Computed values

formula & symmetry & method & binding energy of the first direct exciton [eV] & energy of the lowest optically active exciton [eV] & refractive index at λ = 589 nm from the Bethe–Salpeter equation \\
\hline
tetragonal titanium orthosilicate (TiSiO$_{4}$) & I4$_{1}$/a & HSE06+BSE & 0.630 & 3.591 & 2.396 \\